At the r2SCAN meta-GGA level, SnSi5 in P3m1, trigonal shows a Debye temperature derived from elastic moduli of 492.7 K.

According to PET-OMAD-S (machine-learned potential), WO3 in P4/nmm has a Debye temperature derived from elastic moduli of 509.8 K. In experiments on WO3 (phase not stated), the Debye temperature is 380 K (1 to 55 K, calorimetric, heat capacity).

According to MACE-MPA-0 (machine-learned potential), SnGeSi4 in Cm, monoclinic has a Debye temperature derived from elastic moduli of 325.2 K.

At the PET-OMAD-S (machine-learned potential) level, InAlPSb in Pmm2, orthorhombic shows a Debye temperature derived from elastic moduli of 264.0 K.

According to DFT (PBEsol), PtAg in P63/mmc has a Debye temperature derived from elastic moduli of 266.8 K.

According to DFT (PBEsol), rock-salt chromium nitride in Fm-3m, cubic (remark: not the ground state) has a Debye temperature derived from elastic moduli of 611.7 K.

At the DFT (PBE) level, PbHgTe2 in R-3m shows a Debye temperature derived from elastic moduli of 122.8 K.

According to DFT (PBE), YGa2 in P6/mmm has a Debye temperature derived from elastic moduli of 345.5 K.

At the DFT (PBE) level, wurtzite indium antimonide in P63mc, hexagonal (started as Cmc21) shows a Debye temperature derived from elastic moduli of 186.4 K. Experiment gives InSb (zincblende, F-43m) a Debye temperature of 200 K (0 K).

At the rigid-ion Morse (force field) level, CoMg3O4 in Pm shows a Debye temperature derived from elastic moduli of 436.6 K.

At the DFT (PBEsol) level, Li2SbVO6 in R-3 shows a Debye temperature derived from elastic moduli of 702.0 K.

At the DFT (PBEsol) level, HgMgS2 in P63mc, hexagonal shows a Debye temperature derived from elastic moduli of 209.7 K.